orthorhombic Ta4NbMo2 in Cmmm was studied in RPA@r²SCAN, where its excess enthalpy over a mechanical mixture of P6/mmm Ta4Nb3 and P6/mmm Ta4Mo3 equals 0.079 meV per atom.